crystal & space group & case & functional & result & experiment \\
\hline
NaLiB2F8 & I-4 & - & r²SCAN & mass density 2.77 g/cm3; energy above the convex hull of competing phases 51 meV/atom; energy of cohesion 4.97 eV per atom & - \\
barium bismuth arsenide Ba3BiAs & R3c & - & r²SCAN & mass density 4.85 g/cm3; energy of cohesion 3.47 eV per atom & - \\
Re-Ru-Pt compound ReRu3Pt2 & P-62m & - & GGA-PBE & mass density 16.82 g/cm3; energy above the convex hull of competing phases 7 meV/atom; energy of cohesion 6.58 eV per atom; total density of states (TDOS) at EF 0.83 per eV per atom & - \\
ordered PdI2.5Br0.5 & Fdd2 & - & r²SCAN+rVV10 & mass density 6.31 g/cm3; energy above the convex hull of competing phases 15 meV/atom; energy of cohesion 2.42 eV per atom & - \\
NaCl & F-43m & - & GGA-PBE & mass density 1.59 g/cm3; energy of cohesion 3.04 eV per atom & NaCl (Fm-3m): density = 2.165 g/cm³ (printed as relative density), cohesive energy = 640 kJ/mol (enthalpy of atomization) \\
Rb2Mo7O22 & P1 & - & r²SCAN & mass density 3.69 g/cm3; energy above the convex hull of competing phases 37 meV/atom; energy of cohesion 5.44 eV per atom & - \\
Pd-Pt-Cu compound Pd4Pt3Cu4 & Immm & - & r²SCAN & mass density 13.72 g/cm3; energy above the convex hull of competing phases 39 meV/atom; energy of cohesion 4.54 eV per atom; total density of states (TDOS) at EF 0.86 per eV per atom & - \\
nickel monoiodide & P-3m1 & - & r²SCAN & mass density 6.03 g/cm3; energy of cohesion 2.94 eV per atom; total density of states (TDOS) at EF 0.751 per eV per atom & - \\
FeNiSi & Pnma & - & r²SCAN & mass density 6.93 g/cm3; energy above the convex hull of competing phases 32 meV/atom; energy of cohesion 5.02 eV per atom; total density of states (TDOS) at EF 0.33 per eV per atom & - \\
CoZnTe2O6 & P2_1 & - & r²SCAN+U & mass density 5.41 g/cm3 & - \\
copper chromium fluoride CuCrF6 & P-31c & - & r²SCAN+U & mass density 4.44 g/cm3; energy above the convex hull of competing phases 13 meV/atom & - \\
gadolinium tungsten boride GdWB2 & Pnma & - & r²SCAN & mass density 11.30 g/cm3; energy of cohesion 6.46 eV per atom; total density of states (TDOS) at EF 0.44 per eV per atom & - \\
Sc-Cu-Al compound ScCuAl2 & Cmcm & - & r²SCAN & mass density 4.15 g/cm3; energy of cohesion 4.26 eV per atom; total density of states (TDOS) at EF 0.44 per eV per atom & - \\
rubidium tantalum selenide RbTaSe3 & Cmc2_1 & - & r²SCAN+rVV10 & mass density 5.88 g/cm3; energy above the convex hull of competing phases -17 meV/atom; energy of cohesion 4.58 eV per atom & - \\
CrAs2O7 & P1 & - & r²SCAN & mass density 4.39 g/cm3; energy above the convex hull of competing phases 38 meV/atom; energy of cohesion 4.38 eV per atom & - \\
LiSr2AuP2 & P-6m2 & - & r²SCAN+rVV10 & mass density 5.40 g/cm3; energy above the convex hull of competing phases 55 meV/atom; energy of cohesion 3.79 eV per atom; total density of states (TDOS) at EF 0.15 per eV per atom & - \\
lithium manganese iron germanide LiMnFeGe & F-43m & - & GGA-PBE & mass density 6.70 g/cm3; energy of cohesion 3.65 eV per atom; total density of states (TDOS) at EF 0.60 per eV per atom & - \\
MnWO4 & Cmcm & - & r²SCAN+U & mass density 5.84 g/cm3; energy above the convex hull of competing phases 74 meV/atom & MnWO4 (NiWO4 type, P2/c): density = 7.234 g/cm³ (298 K, X-ray density, X-ray powder diffraction) \\
praseodymium cobalt boride PrCo4B4 & P4_2/n & - & GGA-PBE & mass density 7.32 g/cm3; energy above the convex hull of competing phases -4 meV/atom; total density of states (TDOS) at EF 0.48 per eV per atom & - \\
strontium cobalt oxide Sr4CoO5 & P2_1/m & - & r²SCAN & mass density 5.06 g/cm3; energy of cohesion 5.19 eV per atom & - \\
Sc2Pt3Zn & P4/nmm & - & r²SCAN & mass density 12.47 g/cm3; energy above the convex hull of competing phases 36 meV/atom; energy of cohesion 5.53 eV per atom; total density of states (TDOS) at EF 0.41 per eV per atom & - \\
Pd3BaAs2Te2 & R-3m & - & r²SCAN+rVV10 & mass density 6.73 g/cm3; energy above the convex hull of competing phases 160 meV/atom; energy of cohesion 3.99 eV per atom & - \\
LiAuF6 & R-3 & - & r²SCAN & mass density 5.44 g/cm3; energy of cohesion 2.92 eV per atom & - \\
Pb3OF4 & C2 & - & GGA-PBE & mass density 7.15 g/cm3; energy above the convex hull of competing phases 30 meV/atom; energy of cohesion 4.10 eV per atom & - \\
cesium cobalt hydride CsCoH8 & I-4m2 & - & r²SCAN & mass density 2.58 g/cm3; energy above the convex hull of competing phases 42 meV/atom; energy of cohesion 2.46 eV per atom & - \\
rubidium titanium bromide RbTiBr3 & P6_3/mmc & - & r²SCAN+rVV10 & mass density 4.15 g/cm3; energy above the convex hull of competing phases -43 meV/atom; energy of cohesion 3.69 eV per atom & - \\
CrRaSi2O6 & P4/mmm & - & r²SCAN+U & mass density 4.80 g/cm3; energy above the convex hull of competing phases 2 meV/atom & - \\
lithium barium copper selenide Li3BaCuSe3 & Pmma & - & r²SCAN+rVV10 & mass density 4.72 g/cm3; energy above the convex hull of competing phases 30 meV/atom; energy of cohesion 3.82 eV per atom & - \\
nickel aluminum oxide NiAlO2 & P6_3/mmc & no spin & r²SCAN & mass density 5.12 g/cm3; energy of cohesion 5.71 eV per atom; total density of states (TDOS) at EF 0.19 per eV per atom & - \\
barium aluminum selenide BaAl2Se4 & P4/nbm & - & GGA-PBE & mass density 4.06 g/cm3; energy of cohesion 4.07 eV per atom & BaAl2Se4 (P4/nnc): density = 4.18 g/cm³ (directly measured density) \\
cesium thorium chloride Cs2ThCl6 & Cmcm & - & r²SCAN+rVV10 & mass density 4.25 g/cm3; energy of cohesion 4.33 eV per atom & - \\
Ba5O4S & I4/m & - & r²SCAN+rVV10 & mass density 5.58 g/cm3; energy of cohesion 5.23 eV per atom & - \\